First-principles data

Calculations on an In atom (neighbours O at 2.08, 2.08, 2.29 and 2.38 Å; nearest metal Ga at 3.19 Å; 2.04 Å from the defect) with the most spin in its sphere at an O vacancy (charge +1; the missing O was bonded to 2 In and 1 Ga; nearest metals In at 2.0 Å, In at 2.1 Å, Ga at 2.3 Å, Ga at 3.5 Å and In at 3.8 Å) in amorphous InGaZnO4 (cooled at 270 K/ps) with DFT-r2SCAN (remark: not checked against measurements; a learned potential made the glass; this method's Ga and In couplings were 30 to 70% too small in two measured radicals; the isotropic part lacks core polarization; this form is never the stable one in HSE06) yield an isotropic hyperfine parameter a for In-115 of 4358 MHz, a smallest-magnitude eigenvalue of the In-115 hyperfine matrix of 4273 MHz, a principal ¹¹⁵In hyperfine coupling constant of intermediate magnitude of 4276 MHz and an A_max(¹¹⁵In) (hyperfine principal value of largest magnitude) of 4524 MHz.